First-principles data

DFT-r2SCAN run on CaRh2GaSi (I4mm), at 15 GPa finished: computed band gap = 0.00 eV
DFT-r2SCAN run on L21 AlCu2Sc finished: lowest zone-centre optic mode frequency (negative when imaginary) = 119.7 cm⁻¹, λ_e-ph = 0.302, electron mean free path at room temperature = 10.19 nm